amorphous SiO₂ with 4.1 OH per 100 Å² of surface, reaction [C2H3O2]* + Hf(NO3)4 → NO3* + [C2H3O2]Hf(NO3)3 at a full inhibitor layer of acetic acid (bound by AcOH + OH* → C2H3O2* + H2O; 3.4 per nm²), less one molecule per cell,, 1.45 nm² of surface per supercell by optB88-vdW//r2SCAN+rVV10 (remark: not checked against measurements; one patch of a glass that a learned potential made; the slab has a lower form) => transition-state energy (relative to the separated reactants) 0.45 eV, activation barrier (from the adsorbed state) 1.95 eV, reaction energy (from the separated reactants to the adsorbed products) -0.61 eV, reaction energy (from the separated reactants to the separated products) 0.18 eV
the gas-phase dissociative electron attachment e⁻ + ZrMeF3 → ZrF3⁻ + CH3 by CCSD(T)//ωB97X-D3(BJ) (remark: not checked against measurements) => thermochemical threshold energy at 0 K 2.03 eV
insertion channel of the gas-phase SiCl₂ + MoOCl₃ reaction leading to MoO(SiCl₃)Cl₂ by transition-state theory with Eckart tunneling on r2SCAN-D4//ωB97X-D3(BJ) (remark: the same calculation in ωB97M-V missed its lab check on rates; in ωB97M-V at 300 °C it's limited by collisions, so only an upper bound; overstated, as the saddle lies below the reactants; may be far slower at low pressure) => log10 of the rate constant in cm³ molecule⁻¹ s⁻¹ (100 °C, high-pressure limit) -9.6, log10 of the rate constant in cm³ molecule⁻¹ s⁻¹ (200 °C, high-pressure limit) -9.5, log10 of the rate constant in cm³ molecule⁻¹ s⁻¹ (300 °C, high-pressure limit) -9.5, log10 of the rate constant in cm³ molecule⁻¹ s⁻¹ (400 °C, high-pressure limit) -9.4
H2O/2OH defect from one additional water molecule in amorphous In-Ga-Zn-O (cation composition 4:2:3) by HISS (remark: a learned potential made the glass; not checked against measurements, and a related check on crystals missed) => standard deviation over sites beside voids of the energy as two hydroxyls less that as the whole molecule 0.34 eV
aqueous ligand substitution [VO(OH)₃] + C₆H₆O₂ → [VO(C₆H₅O₂)(OH)₂] + H₂O, ligand, in any protonation state: catecholate by LC-ωPBE-D3(BJ)/SMD//B3LYP-D4 with no outer waters (remark: not checked against measurements, and ωB97M-V/SMD's mean absolute error on binding constants is 8.1 log units) => log10 of the equilibrium constant at 25 °C -1.7
B-Nb₂O₅ (C2/c), substitutional chlorine on the oxygen site, occupying the 8f lattice site, whose first shell has 2 niobium atoms at 1.94 Å on average, under growth best suited to forming it, with element-referenced chemical potentials of -1.6 eV (chlorine) and -3.19 eV (oxygen) by r2SCAN with HSE06 band edges (remark: not converged with the cell's size; not checked against measurements) => formation energy with Fermi level at valence band top (charge +1) -2.01 eV, formation energy with Fermi level in mid gap 0.02 eV
Σ11 (332) [11̄0] symmetric tilt boundary of face-centered cubic rhodium by RPBE (remark: not checked against measurements) => work of separation 2.90 J/m²
W_3 on Si(111) terminated with 1 ML CH₃, counted as one CH₃ per top Si atom, lowest-lying isomer found, unreacted with the support by r2SCAN+rVV10 (remark: this method missed its lab check; may include a change of the surface itself; rests on an intact structure that is metastable against reacting with the surface; the flat form isn't level) => binding energy per atom against isolated adatoms (positive if bound) 2.70 eV, energy to detach one atom as an isolated adatom 4.29 eV, energy per atom relative to the bulk metal 5.39 eV, binding energy per atom against free atoms (positive if bound) 2.96 eV
wurtzite CoO(0001) with 5.7 bridging OH per nm² (a model of cobalt's native oxide), reaction MoOF4 → MoOF3* + F*, 1.40 nm² cell by r2SCAN+rVV10 (remark: other bonds change too) => Bader charge of the reacting Co atom at the transition state 1.29 e, Bader charge of the reacting O atom at the transition state -1.00 e, Bader charge of the reacting Mo atom at the transition state 2.88 e, Bader charge of the reacting F atom at the transition state -0.78 e
cubic Cu (Fm3̄m), unsupported 3.03-nm-thick nanosheet with (110) faces, made, 24-layer slab at 300 K, current in the [001] direction by RPBE on rescaled r2SCAN geometries (remark: not checked against measurements) => ballistic conductance per width 35.0 G₀/nm, ballistic conductance per cross-sectional area 0.871 ×10¹⁵ S/m², ratio to the bulk's ballistic conductance per area 0.829, ratio to the bulk's conductivity (at the same constant relaxation time) 0.745
the reaction Ru(C6H6)* + O* → Ru* + cyclo[CH(O)CHCHCHCHCH]* on Ru(10-15) by r2SCAN+rVV10//rev-vdW-DF2 (remark: this method puts whole depositions too far uphill) => reaction energy (each species adsorbed separately) 1.65 eV
the aqueous equilibrium [ZnF(H2O)5]⁺ ⇌ [ZnF(OH)(H2O)3] + H2O + H⁺ by DLPNO-CCSD(T)/CBS//B3LYP-D4 plus ωB97M-V/SMD solvation with no outer waters and a literature proton hydration energy (remark: the same calculation in ωB97M-V/SMD missed its lab check; the method's mean absolute error on like measurements is 4.4 log units) => pKa at 25 °C 7.9